Simulation summary

Crystal  System  Functional  Remark  Result
silver at a Σ = 19 (331)[1-10] symmetrical tilt boundary in an fcc copper bicrystal  replacing Cu at the grain-boundary plane, solute density 1/1.11 nm⁻²  r²SCAN  this method missed its lab check  segregation energy ΔE_seg from a bulk Cu substitutional site (negative if bound) -0.34 eV
Zn at the coincidence interface of Cu(111) with β-Si3N4(0001)  one solute atom per 0.50 nm², matched at 9:1 surface cells, rotated by 0°, Si3N4 strained by -0.3% and -0.3%  RPBE  not checked against measurements; an idealized interface, with no sites tried inside the Si3N4  ΔE_seg for the most stable segregation site, bulk Cu substitutional reference (negative = attractive) -0.12 eV